Ir6Sn5B2 (iridium tin boride) (P-62m) (DFT-r2SCAN optimised crystal structure) was studied in HSE06 + Boltzmann transport with a constant mean free path (remark: not checked against measurements), where its transverse ordinary magnetoresistance Δρ/ρ0 (three-axis mean, B × mean free path = 100 T·nm) equals 3.6 %, its transverse ordinary magnetoresistance Δρ/ρ0 (three-axis mean, B × mean free path = 1000 T·nm) equals 98 %, its orbital Δρ∥/ρ0 averaged over three axes at Bℓ = 100 T·nm equals 2.1 % and its orbital Δρ∥/ρ0 averaged over three axes at Bℓ = 1000 T·nm equals 31 %.
Within r2SCAN + Boltzmann transport with a constant mean free path, Ca3Ni7B2 (calcium nickel boride) (R-3m) (DFT-r2SCAN optimised crystal structure) (remark: not checked against measurements) is found to have a transverse ordinary magnetoresistance Δρ/ρ0 (three-axis mean, B × mean free path = 100 T·nm) of 3.9 %, a transverse ordinary magnetoresistance Δρ/ρ0 (three-axis mean, B × mean free path = 1000 T·nm) of 120 %, an orbital Δρ∥/ρ0 averaged over three axes at Bℓ = 100 T·nm of 2.1 % and an orbital Δρ∥/ρ0 averaged over three axes at Bℓ = 1000 T·nm of 37 %.
Within r2SCAN + Boltzmann transport with a constant mean free path, LaPdCd (P-62m) (r2SCAN structure) (remark: not checked against measurements) is found to have a transverse ordinary magnetoresistance Δρ/ρ0 (three-axis mean, B × mean free path = 100 T·nm) of 3.2 %, a transverse ordinary magnetoresistance Δρ/ρ0 (three-axis mean, B × mean free path = 1000 T·nm) of 68 %, an orbital Δρ∥/ρ0 averaged over three axes at Bℓ = 100 T·nm of 1.6 % and an orbital Δρ∥/ρ0 averaged over three axes at Bℓ = 1000 T·nm of 28 %.
Within LAK + Boltzmann transport with a constant mean free path, intermetallic NbBe3 (R-3m) (DFT-r2SCAN optimised crystal structure) (remark: not checked against measurements) is found to have a transverse ordinary magnetoresistance Δρ/ρ0 (three-axis mean, B × mean free path = 100 T·nm) of 1.8 %, a transverse ordinary magnetoresistance Δρ/ρ0 (three-axis mean, B × mean free path = 1000 T·nm) of 59 %, an orbital Δρ∥/ρ0 averaged over three axes at Bℓ = 100 T·nm of 1.1 % and an orbital Δρ∥/ρ0 averaged over three axes at Bℓ = 1000 T·nm of 27 %.
intermetallic Ca3Pd2 (R-3) (DFT-r2SCAN optimised crystal structure) was studied in r2SCAN + Boltzmann transport with a constant mean free path (remark: not checked against measurements), where its transverse ordinary magnetoresistance Δρ/ρ0 (three-axis mean, B × mean free path = 100 T·nm) equals 3.7 %, its transverse ordinary magnetoresistance Δρ/ρ0 (three-axis mean, B × mean free path = 1000 T·nm) equals 91 %, its orbital Δρ∥/ρ0 averaged over three axes at Bℓ = 100 T·nm equals 2.2 % and its orbital Δρ∥/ρ0 averaged over three axes at Bℓ = 1000 T·nm equals 44 %.
intermetallic Ir5Sn7 (I4mm) (DFT-r2SCAN optimised crystal structure) was studied in LAK + Boltzmann transport with a constant mean free path (remark: not checked against measurements), where its transverse ordinary magnetoresistance Δρ/ρ0 (three-axis mean, B × mean free path = 100 T·nm) equals 0.72 %, its transverse ordinary magnetoresistance Δρ/ρ0 (three-axis mean, B × mean free path = 1000 T·nm) equals 14 %, its orbital Δρ∥/ρ0 averaged over three axes at Bℓ = 100 T·nm equals 0.37 % and its orbital Δρ∥/ρ0 averaged over three axes at Bℓ = 1000 T·nm equals 9.5 %.
Within r2SCAN + Boltzmann transport with a constant mean free path, parkerite-type Rh3Bi2S2 (DFT structure at the r2SCAN level, a axis longest and c shortest) (remark: not checked against measurements) is found to have a transverse ordinary magnetoresistance Δρ/ρ0 (three-axis mean, B × mean free path = 100 T·nm) of 1.2 %, a transverse ordinary magnetoresistance Δρ/ρ0 (three-axis mean, B × mean free path = 1000 T·nm) of 43 %, an orbital Δρ∥/ρ0 averaged over three axes at Bℓ = 100 T·nm of 0.44 % and an orbital Δρ∥/ρ0 averaged over three axes at Bℓ = 1000 T·nm of 12 %.
Within LAK + Boltzmann transport with a constant mean free path, BaIrGe3 (barium iridium germanide) (I4mm) (DFT-r2SCAN optimised crystal structure) (remark: not checked against measurements) is found to have a transverse ordinary magnetoresistance Δρ/ρ0 (three-axis mean, B × mean free path = 100 T·nm) of 0.58 %, a transverse ordinary magnetoresistance Δρ/ρ0 (three-axis mean, B × mean free path = 1000 T·nm) of 27 %, an orbital Δρ∥/ρ0 averaged over three axes at Bℓ = 100 T·nm of 0.23 % and an orbital Δρ∥/ρ0 averaged over three axes at Bℓ = 1000 T·nm of 8.7 %.
Ca4Ni4Ge3 (calcium nickel germanide) (Cmcm) (structure optimized with r2SCAN, axes chosen so that c > b > a) was studied in r2SCAN+SOC + Boltzmann transport with a constant mean free path (remark: not checked against measurements), where its transverse ordinary magnetoresistance Δρ/ρ0 (three-axis mean, B × mean free path = 100 T·nm) equals 4.8 %, its transverse ordinary magnetoresistance Δρ/ρ0 (three-axis mean, B × mean free path = 1000 T·nm) equals 100 %, its orbital Δρ∥/ρ0 averaged over three axes at Bℓ = 100 T·nm equals 2.9 % and its orbital Δρ∥/ρ0 averaged over three axes at Bℓ = 1000 T·nm equals 30 %.
CaAu4Cd2 (I4/mmm) (r2SCAN structure) was studied in r2SCAN + Boltzmann transport with a constant mean free path (remark: not checked against measurements), where its transverse ordinary magnetoresistance Δρ/ρ0 (three-axis mean, B × mean free path = 100 T·nm) equals 3.5 %, its transverse ordinary magnetoresistance Δρ/ρ0 (three-axis mean, B × mean free path = 1000 T·nm) equals 64 %, its orbital Δρ∥/ρ0 averaged over three axes at Bℓ = 100 T·nm equals 2.4 % and its orbital Δρ∥/ρ0 averaged over three axes at Bℓ = 1000 T·nm equals 27 %.
Within LAK + Boltzmann transport with a constant mean free path, face-centered cubic lithium (DFT-r2SCAN optimised crystal structure) (remark: not checked against measurements) is found to have a transverse ordinary magnetoresistance Δρ/ρ0 (three-axis mean, B × mean free path = 100 T·nm) of 0.036 %, a transverse ordinary magnetoresistance Δρ/ρ0 (three-axis mean, B × mean free path = 1000 T·nm) of 1.1 %, an orbital Δρ∥/ρ0 averaged over three axes at Bℓ = 100 T·nm of 0.054 % and an orbital Δρ∥/ρ0 averaged over three axes at Bℓ = 1000 T·nm of 1.5 %.
V8N (vanadium nitride) (P42/mnm) (DFT-r2SCAN optimised crystal structure) was studied in PBEsol + Boltzmann transport with a constant mean free path (remark: not checked against measurements), where its transverse ordinary magnetoresistance Δρ/ρ0 (three-axis mean, B × mean free path = 100 T·nm) equals 3.7 %, its transverse ordinary magnetoresistance Δρ/ρ0 (three-axis mean, B × mean free path = 1000 T·nm) equals 72 %, its orbital Δρ∥/ρ0 averaged over three axes at Bℓ = 100 T·nm equals 1.7 % and its orbital Δρ∥/ρ0 averaged over three axes at Bℓ = 1000 T·nm equals 26 %.
LaNi2Ge2 (lanthanum nickel germanide) (I4/mmm) (DFT-r2SCAN optimised crystal structure) was studied in LAK + Boltzmann transport with a constant mean free path (remark: not checked against measurements), where its transverse ordinary magnetoresistance Δρ/ρ0 (three-axis mean, B × mean free path = 100 T·nm) equals 0.94 %, its transverse ordinary magnetoresistance Δρ/ρ0 (three-axis mean, B × mean free path = 1000 T·nm) equals 21 %, its orbital Δρ∥/ρ0 averaged over three axes at Bℓ = 100 T·nm equals 0.33 % and its orbital Δρ∥/ρ0 averaged over three axes at Bℓ = 1000 T·nm equals 7.5 %.
Within LAK + Boltzmann transport with a constant mean free path, CaCdSn (P-62m) (r2SCAN structure) (remark: not checked against measurements; its Fermi surface is small, so slight doping could change this greatly) is found to have a transverse ordinary magnetoresistance Δρ/ρ0 (three-axis mean, B × mean free path = 100 T·nm) of 5.3 %, a transverse ordinary magnetoresistance Δρ/ρ0 (three-axis mean, B × mean free path = 1000 T·nm) of 170 %, an orbital Δρ∥/ρ0 averaged over three axes at Bℓ = 100 T·nm of 1.3 % and an orbital Δρ∥/ρ0 averaged over three axes at Bℓ = 1000 T·nm of 19 %.
Within LAK + Boltzmann transport with a constant mean free path, Hf3Ge2 (hafnium germanide) (P4/mbm) (DFT-r2SCAN optimised crystal structure) (remark: not checked against measurements) is found to have a transverse ordinary magnetoresistance Δρ/ρ0 (three-axis mean, B × mean free path = 100 T·nm) of 0.70 %, a transverse ordinary magnetoresistance Δρ/ρ0 (three-axis mean, B × mean free path = 1000 T·nm) of 25 %, an orbital Δρ∥/ρ0 averaged over three axes at Bℓ = 100 T·nm of 0.32 % and an orbital Δρ∥/ρ0 averaged over three axes at Bℓ = 1000 T·nm of 7.1 %.
Rh3P2 (rhodium phosphide) (P-4m2) (DFT-r2SCAN optimised crystal structure) was studied in r2SCAN+SOC + Boltzmann transport with a constant mean free path (remark: not checked against measurements; the lattice has imaginary phonons at 295 K in one or more functionals), where its transverse ordinary magnetoresistance Δρ/ρ0 (three-axis mean, B × mean free path = 100 T·nm) equals 0.58 %, its transverse ordinary magnetoresistance Δρ/ρ0 (three-axis mean, B × mean free path = 1000 T·nm) equals 23 %, its orbital Δρ∥/ρ0 averaged over three axes at Bℓ = 100 T·nm equals 0.26 % and its orbital Δρ∥/ρ0 averaged over three axes at Bℓ = 1000 T·nm equals 9.9 %.
intermetallic LaPd2Ga (Pnma) (DFT structure at the r2SCAN level, a axis longest and c shortest) was studied in r2SCAN+SOC + Boltzmann transport with a constant mean free path (remark: not checked against measurements), where its transverse ordinary magnetoresistance Δρ/ρ0 (three-axis mean, B × mean free path = 100 T·nm) equals 4.5 %, its transverse ordinary magnetoresistance Δρ/ρ0 (three-axis mean, B × mean free path = 1000 T·nm) equals 90 %, its orbital Δρ∥/ρ0 averaged over three axes at Bℓ = 100 T·nm equals 1.1 % and its orbital Δρ∥/ρ0 averaged over three axes at Bℓ = 1000 T·nm equals 17 %.
Ca4Pd4Si3 (C2/c) (r2SCAN structure, axes b < c < a) was studied in HSE06 + Boltzmann transport with a constant mean free path (remark: not checked against measurements), where its transverse ordinary magnetoresistance Δρ/ρ0 (three-axis mean, B × mean free path = 100 T·nm) equals 5.1 %, its transverse ordinary magnetoresistance Δρ/ρ0 (three-axis mean, B × mean free path = 1000 T·nm) equals 120 %, its orbital Δρ∥/ρ0 averaged over three axes at Bℓ = 100 T·nm equals 2.9 % and its orbital Δρ∥/ρ0 averaged over three axes at Bℓ = 1000 T·nm equals 48 %.
hexagonal rhodium monoboride (DFT-r2SCAN optimised crystal structure) was studied in r2SCAN+SOC + Boltzmann transport with a constant mean free path (remark: not checked against measurements), where its transverse ordinary magnetoresistance Δρ/ρ0 (three-axis mean, B × mean free path = 100 T·nm) equals 0.42 %, its transverse ordinary magnetoresistance Δρ/ρ0 (three-axis mean, B × mean free path = 1000 T·nm) equals 28 %, its orbital Δρ∥/ρ0 averaged over three axes at Bℓ = 100 T·nm equals 0.18 % and its orbital Δρ∥/ρ0 averaged over three axes at Bℓ = 1000 T·nm equals 12 %.
Within r2SCAN+SOC + Boltzmann transport with a constant mean free path, intermetallic PtPb2 (I4/mcm) (DFT-r2SCAN optimised crystal structure) (remark: not checked against measurements) is found to have a transverse ordinary magnetoresistance Δρ/ρ0 (three-axis mean, B × mean free path = 100 T·nm) of 2.1 %, a transverse ordinary magnetoresistance Δρ/ρ0 (three-axis mean, B × mean free path = 1000 T·nm) of 66 %, an orbital Δρ∥/ρ0 averaged over three axes at Bℓ = 100 T·nm of 1.2 % and an orbital Δρ∥/ρ0 averaged over three axes at Bℓ = 1000 T·nm of 24 %.
Within HSE06 + Boltzmann transport with a constant mean free path, YCoSi2 (yttrium cobalt silicide) (Cmcm) (r²SCAN meta-GGA geometry, axes labelled b, a, c from longest to shortest) (remark: not checked against measurements) is found to have a transverse ordinary magnetoresistance Δρ/ρ0 (three-axis mean, B × mean free path = 100 T·nm) of 1.1 %, a transverse ordinary magnetoresistance Δρ/ρ0 (three-axis mean, B × mean free path = 1000 T·nm) of 35 %, an orbital Δρ∥/ρ0 averaged over three axes at Bℓ = 100 T·nm of 0.54 % and an orbital Δρ∥/ρ0 averaged over three axes at Bℓ = 1000 T·nm of 15 %.
La4B4Cl5 (C2/m) (r2SCAN-optimized geometry with lattice parameters b < c < a) was studied in HSE06 + Boltzmann transport with a constant mean free path (remark: not checked against measurements), where its transverse ordinary magnetoresistance Δρ/ρ0 (three-axis mean, B × mean free path = 100 T·nm) equals 1.8 %, its transverse ordinary magnetoresistance Δρ/ρ0 (three-axis mean, B × mean free path = 1000 T·nm) equals 52 %, its orbital Δρ∥/ρ0 averaged over three axes at Bℓ = 100 T·nm equals 1.5 % and its orbital Δρ∥/ρ0 averaged over three axes at Bℓ = 1000 T·nm equals 24 %.
Within r2SCAN+SOC + Boltzmann transport with a constant mean free path, intermetallic CaCu2Sn2 (C2/m) (r2SCAN-optimized geometry with lattice parameters b < c < a) (remark: not checked against measurements) is found to have a transverse ordinary magnetoresistance Δρ/ρ0 (three-axis mean, B × mean free path = 100 T·nm) of 1.0 %, a transverse ordinary magnetoresistance Δρ/ρ0 (three-axis mean, B × mean free path = 1000 T·nm) of 33 %, an orbital Δρ∥/ρ0 averaged over three axes at Bℓ = 100 T·nm of 0.38 % and an orbital Δρ∥/ρ0 averaged over three axes at Bℓ = 1000 T·nm of 14 %.
Within r2SCAN + Boltzmann transport with a constant mean free path, YRuSi (Pnma) (r2SCAN structure, axes b < a < c) (remark: not checked against measurements) is found to have a transverse ordinary magnetoresistance Δρ/ρ0 (three-axis mean, B × mean free path = 100 T·nm) of 1.4 %, a transverse ordinary magnetoresistance Δρ/ρ0 (three-axis mean, B × mean free path = 1000 T·nm) of 43 %, an orbital Δρ∥/ρ0 averaged over three axes at Bℓ = 100 T·nm of 0.67 % and an orbital Δρ∥/ρ0 averaged over three axes at Bℓ = 1000 T·nm of 16 %.